Calculated properties

* Si on an Al site at the Σ9 (221)[1-10] symmetric tilt grain boundary of CsCl-structured RuAl, areal solute density 1/0.80 nm⁻²: RPBE (remark: not checked against measurements) segregation energy from a substitutional site in bulk RuAl (negative if bound) (most stable site) -0.32 eV